| compound | symmetry | case | method | remark | result |
|---|---|---|---|---|---|
| ordered Sn$_{0.125}$Ge$_{0.125}$Si$_{0.75}$ | Pmm2 | neutral silicon monovacancy (site 3 of 6), 32 atoms/cell | optB86b-vdW | - | net spin magnetisation per cell 0.001 μ_B; highest spin moment of any atom 0.000 μ_B |
| BiTeO$_{4}$ | C2 | substitutional tin on the bismuth site (site 3 of 3), 1 out of 4 | PBEsol | - | net spin magnetisation per cell 1 μ_B; highest spin moment of any atom 0.162 μ_B |
| CaMgTi$_{2}$O$_{6}$ | R3 | neutral calcium monovacancy, 40 atoms/cell | optB86b-vdW | - | net spin magnetisation per cell 2 μ_B; highest spin moment of any atom 0.429 μ_B |
| SrAuAs | P63/mmc | Ge substituting for As, 1 in 8 | r²SCAN+rVV10 | doubtful | net spin magnetisation per cell 0.283 μ_B; highest spin moment of any atom 0.025 μ_B |
| Hg4Zn2Se3Te3 | Pm | As substituting for Te (next to 4 Hg), 1 in 6 | HSE06 | doubtful | net spin magnetisation per cell 0.000 μ_B; highest spin moment of any atom 0.000 μ_B |
| HfSnO$_{4}$ | P$\bar{4}$2$_{1}$m | substitutional gallium on the tin site, 1 out of 4 | r²SCAN+D3(BJ)-ATM | doubtful | net spin magnetisation per cell 0.926 μ_B |
| C$_{3}$N | Cmmm | neutral nitrogen monovacancy, 32 atoms/cell | HLE16 | - | net spin magnetisation per cell 2.999 μ_B |
| cubic antiperovskite Ca3GeO | Pm-3m | Ti substituting for Ca, 1 in 24 | PBEsol | doubtful: the moment doesn't fit the electron count, so bands are partly filled on this k-mesh | net spin magnetisation per cell 1.746 μ_B; highest spin moment of any atom 1.165 μ_B |